Calculated properties

inward diffusion of O at the Al-terminated Al3Ta(110) surface, the most weakly bound atom of an adsorbed layer of 10.0 O atoms/nm² (7 per cell), with the others left on the surface, from its most stable site up to 2.15 Å deep to that 2.15 to 5 Å deep by BEEF-vdW on rescaled rev-vdW-DF2 geometries (remark: not checked against measurements; metastable, as a structure with another adatom moved lies over 1 eV lower) -> overall barrier (without zero-point energy) 2.05 eV
gaseous GaCl(NH2), name: amidochlorogallium by binary-encounter-Bethe (BEB) theory on Hartree-Fock orbitals with an ωB97M-V threshold (remark: not checked against measurements) -> peak total electron-impact ionization cross section 8.62 Å², electron energy at the peak of the ionization cross section 73 eV
single-silanol-terminated (101) surface of α-cristobalite SiO2 with a hydroxyl density of 4.9 nm⁻², etch step (*O)3HfF + HF(g) → (*O)2HfF2···*OH (HF adding across the Hf-O back bond; Hf in place of the reacting Si atom), simulation box with 1.63 nm² in-plane area by transition-state theory on HSE06-D3(BJ)//r2SCAN+rVV10 (remark: r2SCAN+rVV10 missed its lab check on barriers; a lower path may exist) -> log10 of the rate of crossing the barrier in s⁻¹ (from the gas at 1 Torr, per free site, 600 °C) 4.6, log10 of the rate constant of crossing the barrier in s⁻¹ (from the adsorbed state, 25 °C) 6.7, log10 of the rate constant of crossing the barrier in s⁻¹ (from the adsorbed state, 250 °C) 9.4, log10 of the rate constant of crossing the barrier in s⁻¹ (from the adsorbed state, 600 °C) 10.9
dissociation of an isolated CH2F2 molecule into CHF2 and H⁻ upon capture of a free electron by B2GP-PLYP-D3(BJ)//ωB97X-D3(BJ) (remark: not checked against measurements) -> thermochemical threshold energy at 0 K 3.70 eV
interstitial O in a stack of orthorhombic Hf0.5Zr0.5O2 between TiN(111) electrodes with 5.6 more O per nm², 1.5 Å from the electrode's outer plane at interface 2, 6.3×10¹³ per cm² by PBEsol (remark: one site in one model; the defect moves or rebonds away from this site; not checked against measurements) -> formation energy at the electrode's Fermi level (against O2 molecules) -3.62 eV
gas-phase reaction SeCl2 + NH3 → SeCl(NH2) + HCl by ωB97M-V//PBE0-D3(BJ) (remark: not checked against measurements) -> reaction enthalpy at 298 K 1.3 kJ/mol, Gibbs energy of reaction at 298 K and 1 bar 3 kJ/mol, Gibbs energy of reaction at 500 K and 1 bar 4 kJ/mol, Gibbs energy of reaction at 700 K and 1 bar 4 kJ/mol
substrate-free ZrO2 film with a thickness of 12 cation layers, cut parallel to the (101) plane of the polar Pca21 crystal, P ∥ c, F⁻(ads) on the P+ face and substitutional F_O on the P− face, 1 of each per 37 Å² cell by one-shot HSE06 on r2SCAN+rVV10 orbitals and geometries (remark: this method missed its lab check; the k-mesh can miss a band edge) -> ionisation energy (from the bulk band edge, polarization's positive face) 7.59 eV, ionisation energy (from the bulk band edge, polarization's negative face) 8.12 eV
TiSi2 [Fddd], Mg_Si, axes labelled so that c > b > a by r2SCAN (remark: not checked against measurements) -> formation energy relative to that of Mg's most stable site (extreme Ti-rich limit, where a native defect costs no energy) 0.00 eV, formation energy relative to that of Mg's most stable site (extreme Si-rich limit, where a native defect costs no energy) 3.25 eV, formation energy relative to that of Mg's most stable site (chemical potentials midway between their two extremes) 0.51 eV
aqueous reaction CH6O6Si4 (SMILES C[Si]12O[SiH]3O[SiH](O[SiH](O3)O1)O2) + H2O → CH8O7Si4 (SMILES C[Si]1(O)O[SiH]2O[SiH](O)O[SiH](O2)O1), 1 M undissociated species in pure water, implicit solvent only by DLPNO-CCSD(T)/CBS//B3LYP-D4 plus ωB97M-V/SMD solvation (remark: checked against only a few measurements) -> Gibbs energy of reaction at 25 °C -42.1 kJ/mol
amorphous InGaZnO4 with a low mass density of 5.24 g cm⁻³, O atom (bonded to 1 In, 1 Ga and 1 Zn; 2.95 Å from the defect) at an O vacancy holding two H (charge 0; as two H on metals; the missing O was bonded to 2 Ga and 2 Zn; nearest metals Ga at 1.8 Å, Zn at 2.1 Å, Ga at 2.7 Å, Zn at 2.7 Å and Zn at 3.6 Å) by LAK on r2SCAN geometries (remark: such values missed their lab check; a learned potential made the glass; includes a lasting rearrangement of the glass) -> quadrupole coupling C_Q of ¹⁷O 4.32 MHz
In-Ga-Zn oxide (amorphous, 5:1:6 metal atomic ratio), O atom (bonded to 3 In; 2.36 Å from the defect) at interstitial H (charge -1; as a hydroxyl; nearest metals Zn at 2.4 Å, In at 2.6 Å, In at 2.8 Å, In at 2.9 Å and In at 3.1 Å) by r2SCAN (remark: such values missed their lab check; a learned potential made the glass; metals trap two of the electrons, and in HSE06 such forms are almost never as stable as charge +1; includes a lasting rearrangement of the glass) -> quadrupole coupling C_Q of ¹⁷O 2.76 MHz, field-gradient asymmetry η 0.79
splitting of adsorbed O2 into 2 adsorbed oxygen atoms on the ruthenium (10-15) surface carrying 5.9 C2H5 species per square nanometer, slab area 1.35 × 10⁻¹⁴ cm² per cell by harmonic transition-state theory on RPBE//rev-vdW-DF2 (remark: the layer rearranges into a lower form than its reference; the layer has a lower arrangement that the search missed; the layer rearranges into a higher form than its reference, and a lower one may exist; the search may have missed a lower arrangement of the layer) -> log10 of the backward rate constant in s⁻¹ (300 °C, per site at unit coverages) -19.4
surface reaction HF_ads + O_ads → OH_ads + F_ads on Mo(111) by harmonic transition-state theory on r2SCAN+rVV10//rev-vdW-DF2 (remark: the same calculation in rev-vdW-DF2 missed its lab check on barriers) -> log10 of the forward rate constant in s⁻¹ (200 °C, per site at unit coverages) 10.2, log10 of the forward rate constant in s⁻¹ (300 °C, per site at unit coverages) 10.7, log10 of the forward rate constant in s⁻¹ (400 °C, per site at unit coverages) 11.0
the gas-phase dissociative electron attachment e⁻ + AlMe(OAc) → Al(OAc) + CH3⁻ by ωB97M-V//ωB97X-D3(BJ) (remark: not checked against measurements) -> thermochemical threshold energy at 0 K 1.66 eV
clean Si(001)-2×1 with rebonded SB steps, reaction Ge2H6(g) → Ge2H5* + H* (dissociative adsorption) at two neighbouring rebonded atoms at a step's foot (bare Si and bare Si), 4.73 nm² cell by RPBE//r2SCAN+rVV10 (remark: not checked against measurements; other bonds change too; the steps were kept buckled, though a level form with spins is lower in some methods) -> adsorption energy before reaction (negative if bound) -0.05 eV
amorphous Al2O3 surface with OH at an areal density of 7.2 nm⁻², N atom (bonded to 2 C and Si, and to Al of the surface) of intact adsorbed SiH(NMe2)3, areal coverage of 0.90 per square nanometer by PBEsol ΔSCF on r2SCAN+rVV10 geometries (remark: not checked against measurements; one small patch, and a learned potential made the glass; the surface is metastable, as it has a lower form) -> core-level N 1s binding-energy shift (relative to N bonded to 2 C and Si in gaseous SiH(NMe2)3) 1.11 eV
outward diffusion of B at the Ni/Si-terminated NiSi(111) surface, axes b < a < c, 1.3 B atoms/nm², from its most stable site up to 2.15 Å deep to that on the surface by r2SCAN+rVV10 + harmonic transition-state theory on rescaled rev-vdW-DF2 geometries and vibrations (remark: not checked against measurements; almost no barrier, so only a formal rate) -> log10 of the rate constant in s⁻¹ (200 °C) 12.5, log10 of the rate constant in s⁻¹ (300 °C) 12.6, log10 of the rate constant in s⁻¹ (400 °C) 12.6
Ta6S [P-1], r2SCAN-relaxed structure, a < c < b by r2SCAN -> mean Fermi velocity 2.52 ×10⁵ m/s
amorphous In-Ga oxide (In:Ga = 3:1), O atom (neighbours In at 2.17 Å (which has 4 O), In at 2.20 Å (6 O), In at 2.21 Å (5 O), In at 2.42 Å (5 O); 2.63 Å from the defect) at an O vacancy (charge 0; the missing O was bonded to 3 In; nearest metals In at 1.8 Å, In at 2.2 Å, In at 2.3 Å, In at 2.8 Å and Ga at 3.8 Å), 1 eV broadening, energy scale calibrated to ZnO's measured peak by r2SCAN with a full core hole (remark: not checked against measurements; a learned potential made the glass) -> peak cross-section of the O K-edge absorption (1st of 4 peaks) 0.95 Mb, peak cross-section of the O K-edge absorption (2nd of 4 peaks) 0.68 Mb, peak cross-section of the O K-edge absorption (3rd of 4 peaks) 0.69 Mb, peak cross-section of the O K-edge absorption (4th of 4 peaks) 0.35 Mb
β-Si3N4, Ge_Si-v_Si complex, charge -1, spin 1/2, about C1 symmetry, nucleus: N with 2 Si at 1.63 Å, 3.17 Å from the atom with the most spin by DD-PBE0 on HSE06 geometries -> isotropic ¹⁴N hyperfine coupling a 6.27 MHz, axial ¹⁴N hyperfine coupling b (A∥ = a + 2b) 1.36 MHz, quadrupole coupling eQVzz/h of ¹⁴N 0.89 MHz, net spin on the atom (in its Voronoi cell) 0.026 electrons
the gas-phase dissociative ionization e⁻ + BH2F → BH2 + F⁺ + 2 e⁻ by B2GP-PLYP-D3(BJ)//ωB97X-D3(BJ) (remark: not checked against measurements) -> thermochemical threshold energy at 0 K 24.58 eV
polar orthorhombic HfO2 [Pca21], As_Hf, each chemical potential set to the energy per atom of the pure element by rev-vdW-DF2 with HSE06 band edges (remark: not checked against measurements) -> formation energy with Fermi level in mid gap 7.57 eV, most stable charge with Fermi level in mid gap -1 e
MoSi2, [3-31]-oriented step edge on the (110) face, C11b structure, unreconstructed, one layer high, from the vicinal (2 1 -3) surface with terraces 3.4 Å wide by r2SCAN+rVV10 on rescaled PBEsol geometries (remark: such dipoles came out smaller than the few measured ones) -> step dipole moment per period (positive if it lowers the work function) -0.061 D
clean cubic TaN(100) in a distorted geometry, Al atom (bonded to 3 Cl, and to N of the surface) of intact adsorbed AlCl3, areal coverage of 0.65 per square nanometer by r2SCAN ΔSCF on r2SCAN+rVV10 geometries (remark: not checked against measurements; the thin slab distorts; the surface is metastable, as it has a lower form; the slab is probably too thin, so it may be 0.4 eV off) -> core-level Al 2p3/2 binding-energy shift (relative to Al bonded to 3 Cl in gaseous AlCl3, after adding the adsorbate-free surface's work function) -3.88 eV, initial-state part of the Al 2p3/2 shift (relative to Al bonded to 3 Cl in gaseous AlCl3, after adding the adsorbate-free surface's work function) -1.50 eV, final-state (screening) part of the Al 2p3/2 shift (relative to Al bonded to 3 Cl in gaseous AlCl3, after adding the adsorbate-free surface's work function) -2.38 eV